Computed values

Within PBEsol+DMFT, Ag1 Ni2 Sn1 (Ama2) (pressurized to 4 GPa) is found to have a largest persistent d-electron local moment in the paramagnet of 0.109 μ_B, a maximum equal-time d-shell moment of 0.979 μ_B and a mass enhancement m*/m of 1.480.

post-perovskite CaPtO3 was studied in DFT-PBEsol, where its bulk elastic modulus equals 166 GPa.